DFT results

Calculations on the reaction HfCp(NMe2)3 → C11H22HfN3* + H* (by C-H scission; HfCp(NMe2)3 = (cyclopentadienyl)tris(dimethylamido)hafnium) at a full inhibitor layer of trichloro(propyl)silane (bound by Si(nPr)Cl3 → SiC3H7Cl2* + Cl*; 2.0 per nm²) on clean copper (111) surface (supercell area of 1.48 nm²) with r2SCAN+rVV10 (remark: the inhibitors move aside, over an unknown barrier) yield a Bader net atomic charge of the reacting Cu at the saddle point of 0.07 e, a Bader net atomic charge of the reacting C at the saddle point of 0.61 e and a Bader net atomic charge of the reacting H at the saddle point of -0.23 e.